Task: estimate the MACE-MPA-0 (machine-learned potential) result for ordered AlAs0.875Sb0.125 (space group Pm) (uniaxial ε_[010] = +2.4%, ε⊥ = 0).
Answer: strain energy per atom 5.035 meV atom⁻¹ and uniaxial normal stress (compression negative) 2.735 GPa

Q: What does rigid-ion Morse (force field) give for Ba2ZrSnO6 (space group P4/mmm) (+2.4% biaxial strain in the (110) plane)?
A: The strain energy per atom is 16.59 meV atom⁻¹ and the ⟨σ∥⟩ (tension positive) is 7.275 GPa.

Task: estimate the PBEsol result for CoNi4Si10 (space group I4/mmm) (uniaxial ε_[100] = -3%, ε⊥ = 0).
Answer: strain energy per atom 9.976 meV atom⁻¹ and uniaxial normal stress (compression negative) -8.507 GPa

Q: What does PET-OMat-S (machine-learned potential) give for α2-Ti3Ga (+4.5% [11-20]/[0001] shear strain)?
A: The strain energy per atom is 6.024 meV atom⁻¹ and the tangential stress is 2.645 GPa.

Q: What does MACE-MPA-0+D3(BJ) (machine-learned potential) give for Sb4S3Te3 (space group C2/m) (+0.75% biaxial strain in the (100) plane)?
A: The strain energy per atom is 0.576 meV atom⁻¹ and the ⟨σ∥⟩ (tension positive) is 0.422 GPa.

Task: estimate the PBE result for SrHfO3 (strontium hafnate) (space group Cmcm) (-0.5% axial strain in the [100] direction).
Answer: strain energy per atom 0.336 meV atom⁻¹ and uniaxial normal stress (compression negative) -1.332 GPa

Task: estimate the SevenNet-0 (machine-learned potential) result for Pt2Ni6GeSi7 (space group Pm) (-3% biaxial strain in the (001) plane).
Answer: strain energy per atom 11.51 meV atom⁻¹ and ⟨σ∥⟩ (tension positive) -4.729 GPa

Q: What does SevenNet-0 (machine-learned potential) give for BaPt5 (space group P6/mmm) ((0001) plane strained biaxially by +1.5%)?
A: The strain energy per atom is 4.438 meV atom⁻¹ and the ⟨σ∥⟩ (tension positive) is 2.274 GPa.